formula, case, theory, remark, result
one Cu-for-Al substitution 5.3 Å deep in Al3Ta(110) with Al termination, -, BEEF-vdW on rescaled rev-vdW-DF2 geometries, the same calculation in rev-vdW-DF2 missed its lab check on pure metals, substitutional energy of Cu at the Al site (μ_Cu and μ_Al from the pure solids) 0.54 eV
one Ga-for-Si substitution 1.5 Å deep in IrSi(011) with Si termination, cell edges b₀ < a₀ < c₀, r2SCAN+rVV10 on rescaled rev-vdW-DF2 geometries, the same calculation in rev-vdW-DF2 missed its lab check on pure metals, formation energy of substitutional Ga at the Si site relative to GaH3(g) − 3/2 H2(g) and Si(s) -0.61 eV; E_segr from a like site at 4.5 Å depth to this site (negative if exothermic) 0.00 eV
one Mg atom filling a single Co vacancy 4.3 Å beneath the Co/Si-terminated (100) facet of CoSi, -, BEEF-vdW on rescaled rev-vdW-DF2 geometries, the same calculation in rev-vdW-DF2 missed its lab check on pure metals; the clean slab may be magnetic, substitution energy of Mg for Co relative to solid Mg and ferromagnetic bulk Co 2.28 eV
one Ag-for-Si substitution 1.9 Å deep in NbSi2(10-12) with Si termination, -, rev-vdW-DF2, this method missed its lab check on pure metals, substitutional energy of Ag at the Si site (μ_Ag and μ_Si from the pure solids) 2.42 eV; E_segr from a like site at 4.1 Å depth to this site (negative if exothermic) 0.04 eV
Ge in place of one Si atom 0.6 Å below the Si-terminated hexagonal MoSi2(10-11) surface, -, BEEF-vdW on rescaled rev-vdW-DF2 geometries, the same calculation in rev-vdW-DF2 missed its lab check on pure metals, substitutional energy of Ge at the Si site (μ_Ge and μ_Si from the pure solids) -0.08 eV; E_segr from a like site at 4.5 Å depth to this site (negative if exothermic) -0.82 eV
one F atom filling a single Al vacancy 4.2 Å beneath the Al/Ru-terminated (110) facet of RuAl, -, BEEF-vdW on rescaled rev-vdW-DF2 geometries, the same calculation in rev-vdW-DF2 missed its lab check on pure metals, "F-for-Al substitutional energy with μ(F) = E(HF, gas) − ½E(H2, gas) and μ(Al) = E(solid Al) per atom 5.73 eV"
Cu in place of one Nb atom 2.2 Å below the Nb(110) surface, -, RPBE on rescaled rev-vdW-DF2 geometries, the same calculation in rev-vdW-DF2 missed its lab check on pure metals, substitutional energy of Cu at the Nb site (μ_Cu and μ_Nb from the pure solids) 0.75 eV; E_segr from a like site at 4.6 Å depth to this site (negative if exothermic) 0.37 eV
La on Ta's site in amorphous Ru50Ta50, mean over sites, RPBE on r2SCAN geometries, not checked against measurements; a learned potential made the glass; only 2 sites gave a value, E_sub (vs. bulk La and bulk Ta) 1.89 eV
O in place of one Pt atom 2.3 Å below the Pt(111) surface, O relaxes off the site, BEEF-vdW on rescaled rev-vdW-DF2 geometries, "the same calculation in rev-vdW-DF2 missed its lab check on pure metals; metastable, as the impurity lies over 1 eV lower away from the site", "incorporation energy of O in place of Pt (vs. gaseous H2O less H2 for O, crystalline Pt for the removed atom) 3.35 eV; E_segr from a like site at 4.6 Å depth to this site (negative if exothermic) -0.10 eV"
Ru in place of one Ir atom in the top plane of the Ir(111) surface, -, r2SCAN+rVV10 on rescaled rev-vdW-DF2 geometries, the same calculation in rev-vdW-DF2 missed its lab check on pure metals, substitutional energy of Ru at the Ir site (μ_Ru and μ_Ir from the pure solids) 0.09 eV; E_segr from a like site at 4.4 Å depth to this site (negative if exothermic) 0.28 eV
Si-terminated PtSi(011) slab with one Ga atom substituted for Si in its uppermost atomic plane, cell edges b₀ < a₀ < c₀, BEEF-vdW on rescaled rev-vdW-DF2 geometries, the same calculation in rev-vdW-DF2 missed its lab check on pure metals, formation energy of substitutional Ga at the Si site relative to GaH3(g) − 3/2 H2(g) and Si(s) -1.80 eV; E_segr from a like site at 5.1 Å depth to this site (negative if exothermic) -0.21 eV
Ni_Mo defect 1.5 Å beneath the Si-terminated (110) surface of Mo3Si, -, RPBE on rescaled rev-vdW-DF2 geometries, the same calculation in rev-vdW-DF2 missed its lab check on pure metals, substitution energy relative to bulk Mo and ferromagnetic bulk Ni 1.00 eV; E_segr from a like site at 4.1 Å depth to this site (negative if exothermic) -0.09 eV
"Ag_Ti in γ-TiAl(110) (Al termination, site depth 4.2 Å)", planes indexed using the cell with four atoms, rev-vdW-DF2, this method missed its lab check on pure metals, substitutional energy of Ag at the Ti site (μ_Ag and μ_Ti from the pure solids) 0.80 eV
one C-for-Si substitution 1.4 Å deep in NiSi2(111) with Si termination, C moves off-site on relaxation, rev-vdW-DF2, "this method missed its lab check on pure metals; metastable, as a structure with a displaced host atom lies lower", "energy cost of replacing one silicon atom by carbon, relative to gaseous CH4 less 2 H2 and to solid silicon 4.70 eV"
Cu in place of one Mo atom 2.3 Å below the stepped Mo(321) surface, -, RPBE on rescaled rev-vdW-DF2 geometries, the same calculation in rev-vdW-DF2 missed its lab check on pure metals, substitutional energy of Cu at the Mo site (μ_Cu and μ_Mo from the pure solids) 1.21 eV; E_segr from a like site at 4.0 Å depth to this site (negative if exothermic) 0.14 eV
single Sb-for-Sc substitution 0.2 Å under the mixed Al–Sc termination of Al3Sc(111), Sb moves off-site on relaxation, rev-vdW-DF2, this method missed its lab check on pure metals, formation energy of substitutional Sb at the Sc site relative to SbH3(g) − 3/2 H2(g) and Sc(s) 0.03 eV; E_segr from a like site at 4.9 Å depth to this site (negative if exothermic) -2.23 eV